Pt5NiP (space group P4/mmm) by r²SCAN → logarithmic derivative of the magnetic moment with respect to volume 0.82, bulk modulus B 237 GPa
Sc2CoNi (space group P4/mmm) by r²SCAN → logarithmic derivative of the magnetic moment with respect to volume 1.90, bulk modulus B 109 GPa
CuRhFe (space group P4/nmm) by r²SCAN → logarithmic derivative of the magnetic moment with respect to volume 0.42, bulk modulus B 192 GPa
Al12NiCr (space group Amm2) by r²SCAN → logarithmic derivative of the magnetic moment with respect to volume 10.3, bulk modulus B 103 GPa
Co6FeSi3 (space group P21/m) by r²SCAN → logarithmic derivative of the magnetic moment with respect to volume 0.50, bulk modulus B 232 GPa
SnRuCoSc (space group F-43m) by r²SCAN → logarithmic derivative of the magnetic moment with respect to volume 5.59, bulk modulus B 142 GPa
In3CoY8 (space group P63mc) by r²SCAN → logarithmic derivative of the magnetic moment with respect to volume 2.51, bulk modulus B 53.6 GPa
Ti3Cu4Zn (space group P4/mmm) by r²SCAN → logarithmic derivative of the magnetic moment with respect to volume 1.42, bulk modulus B 138 GPa
TiNbV (space group P4/nmm) by r²SCAN → logarithmic derivative of the magnetic moment with respect to volume 2.18, bulk modulus B 126 GPa
Sr3Ba (space group P2/m) by r²SCAN → logarithmic derivative of the magnetic moment with respect to volume 0.83, bulk modulus B 10.7 GPa
RuNiSr2O6 (space group Fm-3m) by r²SCAN+U → logarithmic derivative of the magnetic moment with respect to volume 0.01, bulk modulus B 154 GPa
AlLa5 (space group C2/m) by r²SCAN → logarithmic derivative of the magnetic moment with respect to volume 5.07, bulk modulus B 24.7 GPa